The (110) surface of V5Cr3 (space group P4/mmm) (10.2 Å film) was studied in GGA-PBEsol, where its density of states N(E) averaged over approximately E_F ± 0.2 eV equals 1.060 states/eV per atom.
A neutral W vacancy defect (site 1 of 5) in W5MoIr5Cu (space group Pm) (24-atom supercell, elemental reference states) was studied in optB86b-vdW (remark: doubtful: it includes the strain energy of another functional's geometry), where its E_form equals 3.24 eV.
Within HSE, neutral antisite Al on the P sublattice in InAlPAs (space group P-4m2) (32-atom supercell, elemental reference states) (remark: doubtful: it includes the strain energy of another functional's geometry) is found to have an E_form of 3.64 eV.
Ti2Pd2InBi (space group I-42d) was studied in r²SCAN, where its cell volume per atom equals 20.4 Å³/atom.
Within HSE, the (11-20) surface of MgHg2ZnS4 (space group R3m) (10.1 Å film) is found to have a calculated bandgap energy of 2.30 eV.
TiNi2 (space group P63/mmc) was studied in GGA-PBEsol, where its bulk modulus B equals 203 GPa.
Within r²SCAN, the (11-20) surface plane of Cu3Al4 (space group R3m) (film 6.8 angstroms in thickness) is found to have a surface energy of 1.22 J/m^2.
Within HSE, Cu2In2S3Te (space group C2) is found to have a calculated max. energy gap near E_F of 1.177 eV and a calculated energy separation between the highest filled and lowest empty states of 1.177 eV.
Within r²SCAN, a neutral F interstitial in RaWF6 (space group R-3m) (24-atom cell, from the pure elements) is found to have an E_form of -3.91 eV.
Sn replacing Al in nickel aluminum oxide spinel (substitution level 1/16) was studied in r²SCAN (remark: doubtful: the cells may be in different spin or electronic states, so their differences needn't come from the stated change), where its density of states N(E) averaged over approximately E_F ± 0.4 eV equals 0.218 states/eV per atom and its largest atomic spin magnetic moment equals 1.607 μ_B.
Within GGA-PBEsol, Sn replacing Ge in Sr2Cu3Ga4Ge (space group P-4m2) (substitution level 1/4) is found to have a density of states N(E) averaged over approximately E_F ± 0.4 eV of 0.392 states/eV per atom.
A neutral Cd self-interstitial in Cs2CaCd2Te4 (space group C2/m) (36-atom supercell, elemental reference states) was studied in r²SCAN, where its E_form equals 1.47 eV.
Within GGA-PBEsol, a neutral Se vacancy defect in Ba2TaS2Se2 (space group I4/mmm) (periodic cell with 35 atoms) is found to have a density of states N(E) averaged over approximately E_F ± 0.4 eV of 0.423 states/eV per atom.
The (010) surface plane of Ba3Pd2Ga2 (space group Immm) (film 9.8 angstroms in thickness) was studied in r²SCAN, where its density of states N(E) averaged over approximately E_F ± 0.2 eV equals 0.754 states/eV per atom.
Bi replacing Te in Cs2TeI4 (space group I4/mmm) (substitution level 1/4) was studied in GGA-PBEsol, where its ΔE_sub equals -0.20 eV.
A neutral Fe vacancy defect (site 1 of 2) in Ta4CrFe3 (space group P4/mmm) (32-atom supercell, elemental reference states) was studied in SevenNet-0 (machine-learned potential), where its E_form equals 1.37 eV.